NaYO2 (space group R-3m) by r²SCAN => computed band gap 5.1 eV
GaAl₄Pt (space group P4/mmm) by r²SCAN => computed band gap 0.0 eV
ordered Hg₀.₂Mg₀.₈Se₀.₄Te₀.₆ (space group R3m), +0.8% uniaxial strain along [11-20] by GW (G0W0 from r²SCAN) => computed band gap 1.8 eV
δ-dinickel silicide, -2.25% biaxial strain in the (100) plane by mBEEF => computed band gap 0.0 eV; vs measured: unstrained Ni2Si (Pnma): band gap = 0 eV (metallic, no gap)
LuZrNO2 (space group Imma) by HSE06 => computed band gap 1.6 eV
hexagonal tantalum diboride by MS1 => computed band gap 0.0 eV; vs measured: band gap = 0 eV (metallic, no gap)
LaMg₂Li (space group Fm3̄m) by HSE06 => computed band gap 0.0 eV
MgPbSe₂ (space group Pmmn) by LDA => computed band gap 0.7 eV
Al₂TeO₆ (space group P3̄1m) by PBEsol => computed band gap 1.5 eV
C₁₄H₁₆Ag₂N₆O₈ (space group P1̄) by GW (G0W0 from r²SCAN) => computed band gap 5.2 eV
ordered CoAl₀.₇₅Ga₀.₂₅ (space group P4/mmm), at 10 GPa by HSEsol => computed band gap 0.0 eV
Al8C2S7O (space group Cm), -0.75% biaxial strain in the (010) plane by MS-PBEl => computed band gap 2.7 eV